Calculated properties

When the reaction Hf* + 4 F* + 2 Si(CH3)3(OCH3)(g) → Hf vacancy + HfF2(OCH3)2(g) + 2 SiF(CH3)3(g) at a top Hf atom (originally bonded to 6 F; already out on the surface, 6.3 Å from its lattice site) on fluorinated monoclinic HfO2(-111), with 18.3 F per nm² (in a rebuilt form of the surface, 1.31 nm² cell) is calculated with HSE06-D3(BJ)//r²SCAN+rVV10 (remark: r2SCAN+rVV10 missed its lab check on which materials etch; the surface has many rebuilt forms, and lower ones may exist; the surface is metastable, as it has a lower form), the net reaction energy per atom removed is 2.16 eV.
We ran rev-vdW-DF2 on O adatom on Al/Ir-terminated IrAl(110) pre-dosed with Al at 11.7 nm⁻² (supercell area of 1.02 nm²) and found that its shortest O–Al bond length between adsorbate and surface is 1.85 angstrom.
When an O atom (bonded to 3 In and 1 Ga; 3.00 Å from the defect) at an O vacancy with one H 2.8 Å away (charge -1; as H on metal; the missing O was bonded to 2 In, 1 Ga and 1 Zn; the metals nearest to the vacant site are In at 1.5 Å, In at 2.1 Å, Zn at 2.2 Å, Ga at 2.2 Å and Ga at 3.4 Å) in a-In–Ga–Zn–O with cation ratio In:Ga:Zn = 3:1:2 is calculated with LAK on r²SCAN geometries (remark: such values missed their lab check; a learned potential made the glass; metals trap two of the electrons, and in HSE06 such forms are almost never as stable as charge +1; the sign means little, as η is near 1), the C_Q (e²qQ/h) of ¹⁷O is -1.11 MHz.
We ran rev-vdW-DF2 on the band of the bend of OH bonded to two Al and Ti (the 2nd highest in wavenumber of 4 such; one mode per cell) at the reacting site after the step O-SiMe3* + TiCl4 → O-TiCl3* + SiMe3Cl (earlier: SiMe3(NMe2) binds at O-H and loses NMe2 as HNMe2) on hydroxylated α-Al2O3(0001), with 15.3 bridging OH per nm² (1.4 nm² cell) (remark: such values missed their lab check in r2SCAN+rVV10; the product may have lower forms) and found that its harmonic vibrational frequency is 1084 1/cm.
We ran r²SCAN+rVV10//rev-vdW-DF2 on the reaction TiCpCl3* → TiCpCl2* + Cl* on Al-terminated Al3Ti(110) precovered with 5.0 C2H5 per nm² (supercell area of 1.4 nm²) (remark: the same calculation in rev-vdW-DF2 missed its lab check on clean surfaces' barriers; the program warned about an electronic state; the layer rearranges into a higher form than its reference, and a lower one may exist) and found that its transition-state energy relative to the adsorbed reactant is 0.51 eV and its energy of the activated complex relative to the reactant in the gas phase is 0.01 eV.
We ran DFT (r2SCAN) on diffusion of interstitial Ir in ZrB2 (zirconium diboride) [P6/mmm, hexagonal] and found that its local magnetic moment on Ir in the most stable configuration is 0 μB, its defect-induced volume change upon relaxation, lowest-energy state is 29.6 Å^3, its minimum Ir-B distance in the ground state is 2.05 angstrom and its minimum Ir-Zr distance in the ground state is 2.65 angstrom.
We ran DFT (r2SCAN) on ZnO (zinc oxide) [P63mc, hexagonal] (wurtzite, (0001)[1-100] shear at a fixed hydrostatic pressure of 8 GPa, other stress components relaxed, stress and strain relative to the hydrostatic state) and found that its volumetric strain at a shear strain of 1.4% is 0.0 %, its volumetric strain at a shear strain of 3.5% is -0.1 %, its volumetric strain at a shear strain of 7% is -0.3 %, its volumetric strain at a shear strain of 10.5% is -0.6 %, its volumetric strain at a shear strain of 14% is -1.0 % and its volumetric strain at a shear strain of 17.5% is -1.6 %.
We ran binary-encounter-Bethe (BEB) theory on Hartree-Fock orbitals with an ωB97M-V threshold on gaseous V(NHMe)4 (name: tetrakis(methylamido)vanadium) (remark: not checked against measurements) and found that its total electron-impact ionization cross section at 8 eV is 0.0481 Å², its total electron-impact ionization cross section at 10 eV is 0.355 Å², its total electron-impact ionization cross section at 12 eV is 1.37 Å², its total electron-impact ionization cross section at 15 eV is 3.37 Å², its total electron-impact ionization cross section at 20 eV is 8.42 Å² and its total electron-impact ionization cross section at 30 eV is 16.0 Å².
When the reaction TiCpCl3* → TiCpCl2* + Cl* on Si-terminated C54-TiSi2(111) precovered with 8.8 Cl per nm² (1.36 nm² cell) is calculated with harmonic transition-state theory on RPBE//rev-vdW-DF2 (remark: the surface itself rearranges; the layer rearranges into a lower form than its reference; the layer has a lower arrangement that the search missed; counts from the reactant's rearranged layer; the top may be too high, as its layer is in a higher form than the reactant's; the search may have missed a lower arrangement of the layer; may include a further rebuilding of the surface; no saddle, and the path may rise further; may be too fast, as any rise to the separated fragments isn't counted; the reactant is unbound in this method, so this means little), the log10 of the forward rate constant in s⁻¹ at 200 °C is -21.1, the log10 of the forward rate constant in s⁻¹ at 300 °C is -15.4 and the log10 of the forward rate constant in s⁻¹ at 400 °C is -11.5.
When B on N's site next to C on N's site in h-BN [P63/mmc] (at the measured lattice, charge -1) is calculated with DFT (r2SCAN), the Bader charge of one B atom 2.7 Å from the defect center is 1.11 e, the mean QTAIM charge q(N) of 2 atoms 3.3 Å from the centre of the defect is -2.22 e, the mean QTAIM charge q(N) of 2 atoms 3.4 Å from the centre of the defect is -2.23 e, the Bader charge of one B atom 3.7 Å from the defect center is 2.22 e, the mean QTAIM charge q(N) of 2 atoms 3.7 Å from the centre of the defect is -2.21 e and the Bader charge of one B atom 4.0 Å from the defect center is 2.21 e.
When the V_As–Be_Ga complex in cubic gallium arsenide (net moment 1 μB in the +1 state and 0 μB in the 0 state, metastable atomic configuration in the +1 and 0 states) is calculated with HISS (remark: one charge is never the lowest (negative U); one vibration describes it poorly; from an extrapolated curve; such barriers missed their lab check, and real ones can be far lower), the Marcus-theory energy barrier to hole capture, initial charge 0 is 0.05 eV.
When an O atom (bonded to 3 In; 3.02 Å from the defect) at interstitial H (charge -1; as a hydroxyl; nearest metals In at 2.4 Å, In at 2.7 Å, In at 2.7 Å, In at 3.3 Å and In at 3.4 Å) in a-InZnO (In:Zn = 2:1) is calculated with LAK on r²SCAN geometries (remark: such values missed their lab check; a learned potential made the glass; it may ionize in a larger cell; metals trap two of the electrons, and in HSE06 such forms are almost never as stable as charge +1), the C_Q (e²qQ/h) of ¹⁷O is -1.82 MHz.
We ran rev-vdW-DF2 on SiH2Cl2* → SiH2Cl* + Cl* on Si-terminated IrSi(011) (b < a < c) with 5.1 F nm⁻² preadsorbed (supercell area of 1.57 nm²) (remark: this method missed its lab check on clean surfaces' barriers; only an estimate, as no saddle converged) and found that its reverse reaction barrier with respect to separately adsorbed products is 1.10 eV.
We ran rev-vdW-DF2//r²SCAN+rVV10 on the reaction H* + Br* → HBr(g) (recombinative desorption) at the two atoms of one dimer (Ge-H and Sn-Br) on otherwise clean Ge(001)-2×1 (2.56 nm² cell) (remark: r2SCAN+rVV10 missed its lab check on barriers; a lower path may exist; other bonds change too; the saddle covers only part of the step; the saddle may be that of another motion) and found that its activation energy E_a is 1.61 eV, its E_a,rev (from an intermediate) is 1.64 eV and its overall barrier height, largest energy difference between any state and a later, higher one, counting desorption is 1.64 eV.
When an O atom (bonded to 2 In and 2 Ga; 3.26 Å from the defect) at an O vacancy holding one H (charge -1; as H on metal; the missing O was bonded to 1 In and 3 Zn; nearest metals Zn at 2.0 Å, Zn at 2.2 Å, In at 2.2 Å, Zn at 2.4 Å and Zn at 3.2 Å) in amorphous In-Ga-Zn oxide (In:Ga:Zn = 2:1:3) is calculated with HSE06 on r²SCAN geometries (remark: such values missed their lab check; a learned potential made the glass; it may ionize in a larger cell; metals trap two of the electrons, and in HSE06 such forms are almost never as stable as charge +1), the C_Q (e²qQ/h) of ¹⁷O is 3.18 MHz.
We ran DFT (PBEsol) on the band of the skeletal bend at CH bonded to two C and Hf (the lower in wavenumber of 2 such; 4 modes per cell) at the reacting site after the step O-H* + HfCp2Me2 → O-Hf(C5H5)2Me* + CH4 on α-cristobalite SiO2(101) surface with 4.9 single silanol groups per nm² (1.6 nm² surface cell) (remark: not checked against measurements; the product may have lower forms; rough, from few k-points) and found that its absolute IR intensity A per cell (E ∥ surface, both directions summed) is 2.7 km/mol.
When an O atom (bonded to 1 In and 2 Ga; 2.68 Å from the defect) at interstitial H (charge -1; as H on metal; nearest metals Ga at 1.7 Å, Ga at 2.0 Å, In at 3.1 Å, In at 3.1 Å and In at 3.3 Å) in amorphous In-Ga oxide (In:Ga = 1:1) is calculated with DFT (r2SCAN) (remark: such values missed their lab check; a learned potential made the glass; usually not the lowest form at this charge), the C_Q (e²qQ/h) of ¹⁷O is 5.29 MHz and the quadrupole asymmetry parameter η is 0.21.
We ran DFT (PBEsol) on antipolar orthorhombic (Pbca) ZrO2 with N on 3.12% of the anion sites and Cl on 3.12% of the anion sites (fully relaxed Zr32O60N2Cl2 supercell) (remark: not checked against measurements) and found that its smallest pseudocubic lattice constant is 5.059 angstrom, its length of the middle pseudocubic axis is 5.105 angstrom and its largest of the three pseudocubic cell lengths is 5.277 angstrom.
When hydrolytic cleavage of the silicon–oxygen bond of the low-k organosilicate model compound Si(CH3)(OH)2-OSiH3 by H3O⁺ in aqueous acid (1 M etchant, 2 more waters treated explicitly, associative channel) is calculated with LC-ωPBE-D3(BJ)/SMD//B3LYP-D4 (remark: this method missed its lab check; probably too high, as the hydronium must stay beside the bond), the complexation free energy at 25 °C (reactant complex minus separated reactants) is 20.5 kJ/mol, the ΔG_TS1 referenced to the separate reactants (Si–O bond making and H transfer, T = 25 °C) is 83.8 kJ/mol, the Gibbs free energy of the intermediate (adduct) relative to the separated reactants at 25 °C is 74.7 kJ/mol, the G_rel of transition state 2 (H transfer and Si–O bond rupture, 25 °C, zero at the isolated reactants) is 89.8 kJ/mol and the G(product complex) − G(separated reactants) at 25 °C is 50.2 kJ/mol.
When thermal ALD of ZrSi2 onto the Si-terminated ZrSi2(021) substrate (c < a < b axis convention) from ZrCl4, then SiH4 (doses: 10 Pa for 2 s then 100 Pa for 10 s, with 5 s purges) is calculated with a mean-field microkinetic model on optB88-vdW//rev-vdW-DF2 (worse than guessing on published processes) (remark: this model missed its lab check; some by-products' volatility is assumed; self-limited growth), the net Si loading per cycle at T = 400 °C is 0.33 atoms/nm² and the net Zr loading per cycle at T = 400 °C is 0.17 atoms/nm².
When the aqueous conversion of [NiI2(H2O)4] (octahedral, triplet) to [NiI2(H2O)3] (square pyramidal, triplet) (atom balance closed with H2O(liq)) is calculated with PBE0-D3(BJ)/SMD//B3LYP-D4 with no outer waters (remark: not checked against measurements), the ΔG°(25 °C) is 14.7 kJ/mol.
When the metal atom (of those within 4 Å) whose 1s level changes most at an O vacancy (charge +2) in a-InGaO (In:Ga = 1:5) is calculated with LAK ΔSCF on r²SCAN geometries (remark: not checked against measurements; a learned potential made the glass; some sites aren't minima in HSE06; most sites include a lasting rearrangement of the glass), the 1σ of the In 3d CLS (N = 6 sites with In as that atom) is 0.19 eV.
When B out-diffusion at the Al/Co-terminated CoAl(110) surface (1.5 B/nm², most stable site at 2.15–4.3 Å depth → most stable site at depth ≤ 2.15 Å) is calculated with RPBE on rescaled rev-vdW-DF2 geometries (remark: not checked against measurements; a whole plane shifted sideways, so it may depend on the slab's size; not the effective barrier, as the route passes a lower minimum that would trap the atom), the saddle-point energy relative to the initial site, ZPE not included is 0.60 eV.
We ran HSE06 on r²SCAN geometries on an O atom (bonded to 2 Ga and 2 Zn; 3.58 Å from the defect) at an O vacancy holding one H (charge -1; as H on metal; the missing O was bonded to 2 Ga and 1 Zn; nearest metals Ga at 1.4 Å, Ga at 2.1 Å, Zn at 2.6 Å, Ga at 2.9 Å and Ga at 3.1 Å) in a-In–Ga–Zn–O with cation ratio In:Ga:Zn = 1:2:1 (remark: such values missed their lab check; a learned potential made the glass; it may ionize in a larger cell; metals trap two of the electrons, and in HSE06 such forms are almost never as stable as charge +1) and found that its C_Q (e²qQ/h) of ¹⁷O is -3.24 MHz.